At the r2SCAN level, the Sc-In-Al compound Sc2InAl in Pmmm shows a mean interband ε2 from 800 to 2500 nm of 29.

According to r2SCAN, the calcium niobium germanide CaNbGe3 in P63/mmc has a mean interband ε2 from 800 to 2500 nm of 25.

According to r2SCAN, Y6PdAs2Se3 in C2/m has a mean interband ε2 from 800 to 2500 nm of 22.

According to r2SCAN, the Ta-Rh-Ga compound TaRh5Ga4 in P4/mmm has a mean interband ε2 from 800 to 2500 nm of 28.

According to r2SCAN, the Zr-Rh-In compound ZrRh6In5 in Cmmm has a mean interband ε2 from 800 to 2500 nm of 25.

According to r2SCAN, the lithium palladium mercury phosphide LiPd4HgP in P4/mmm has a mean interband ε2 from 800 to 2500 nm of 37.

According to r2SCAN, the Ca-Y-In compound CaY3In4 in R-3m has a mean interband ε2 from 800 to 2500 nm of 27.

At the r2SCAN level, Pd4Cu4Zn in I4/mmm shows a mean interband ε2 from 800 to 2500 nm of 24.

At the r2SCAN level, the Rh-Ir-Pd-Pt compound RhIrPdPt in R3m shows a mean interband ε2 from 800 to 2500 nm of 91.

According to r2SCAN, the Mg-Nb-Ir compound MgNb3Ir4 in P4/mmm has a mean interband ε2 from 800 to 2500 nm of 22.

At the r2SCAN level, NbCuP2 in Pnma shows a mean interband ε2 from 800 to 2500 nm of 34.

According to r2SCAN, the Ti-Rh-Au compound TiRhAu in Cmcm has a mean interband ε2 from 800 to 2500 nm of 32.

At the r2SCAN level, the Nb-Zn-Ga compound NbZn2Ga in P4/mmm shows a mean interband ε2 from 800 to 2500 nm of 11.

At the r2SCAN level, the Sc-Pd-Au compound ScPd6Au2 in P42/mnm shows a mean interband ε2 from 800 to 2500 nm of 33.

At the r2SCAN level, SrYPt2 in Pmn21 shows a mean interband ε2 from 800 to 2500 nm of 22.

At the r2SCAN level, the lanthanum nickel zinc germanide La2Ni3ZnGe4 in P-4m2 shows a mean interband ε2 from 800 to 2500 nm of 25.

According to r2SCAN, the Cu-Ag-Au compound CuAgAu4 in Cmmm has a mean interband ε2 from 800 to 2500 nm of 19.

According to r2SCAN, the Ca-Cd-Ga compound Ca3Cd2Ga in P-3m1 has a mean interband ε2 from 800 to 2500 nm of 17.

At the r2SCAN level, Cu7Ag2 in I4/mmm shows a mean interband ε2 from 800 to 2500 nm of 7.0.

At the r2SCAN level, the Ti-Ir-Cu compound Ti6Ir5Cu in Cmmm shows a mean interband ε2 from 800 to 2500 nm of 36.

At the r2SCAN level, the niobium ruthenium arsenide NbRuAs in Pnma shows a mean interband ε2 from 800 to 2500 nm of 40.

According to r2SCAN, Al2Pt2Co2MnTi in P-4m2 has a mean interband ε2 from 800 to 2500 nm of 12.

According to r2SCAN, the La-Rh-Al compound La2Rh3Al9 in Cmcm has a mean interband ε2 from 800 to 2500 nm of 18.

At the r2SCAN level, the Cu-Au-Zn-Al compound CuAu2ZnAl in P21/m shows a mean interband ε2 from 800 to 2500 nm of 48.